{"formula": "substitutional Sn on Al sites at the (101)[010] symmetric tilt grain boundary of θ-phase CuAl2", "case": "substituting on the most compressed Al site, one solute atom per 0.92 nm²", "xc": "DFT (r2SCAN)", "remark": "not checked against measurements; a lower structure of the clean boundary exists", "impurity segregation energy with respect to a substitutional lattice site in bulk CuAl2 (negative if bound) [eV]": 0.46}